Simulation summary

Within r2SCAN ΔSCF on r2SCAN+rVV10 geometries, a surface Co atom (bonded to 9 Co, and to C of the adsorbate; level with the adsorbate-free surface's top heavy atom) beside intact adsorbed benzotriazole on clean Co(0001) surface (coverage 1.19 per nm²) (remark: its lab check passed, but had no case like this; its calibration, in a metal, may not carry over; about the mean of a spin-split line) is found to have a Co 2p3/2 BE (vs. EF, one-point calibration to experiment) of 778.31 eV.